With MS2, we obtain for PbSi3C2Ge2 [P3m1] (at 4 GPa) a density of states within about 0.2 eV of the Fermi level of 0.202 states/eV per atom. Calculations on trigonal HfZr3Nb2N6 [P3m1, trigonal] with PET-OMat-S (machine-learned potential) yield a lowest optical phonon at the zone centre (negative if imaginary) of 78.21 cm⁻¹. Calculations on SnSiGe2 [Pm] with DFT (PBEsol) yield a density of states within about 0.4 eV of the Fermi level of 0.077 states/eV per atom. Calculations on Au2ZnO4 [I41/amd] with MACE-MPA-0 (machine-learned potential) yield a bulk modulus of 61 GPa. Calculations on rhombohedral Ga5P4As [R3m, rhombohedral] with DFT (PBEsol) (remark: doubtful) yield an electron effective mass of 0.31 m_e. Calculations on orthorhombic VMoB4 [Pmmm, orthorhombic] with MACE-MPA-0 (machine-learned potential) yield a lowest optical phonon at the zone centre (negative if imaginary) of 165.3 cm⁻¹. Calculations on monoclinic Ga3B3N5As [Cm, monoclinic] with MACE-MPA-0 (machine-learned potential) yield a shear modulus (Hill average) of 45.10 GPa and a Young's modulus (Hill average) of 115.9 GPa. With EAM (force field), we obtain for rhombohedral CoNi2Pd2 [R3m, rhombohedral] a bulk modulus of 157 GPa.